Computed values

Ca2LaPO6 (P21/c) by DFT-PBEsol -> formation enthalpy -2.86 eV atom⁻¹
MoFeIr₂ (P4/mmm), uniaxially strained by -2.4% along [001] by mTASK -> average DOS within approximately ±0.2 eV of the Fermi level 0.587 states/eV per atom, average band velocity magnitude at EF 4.571 10⁵ m/s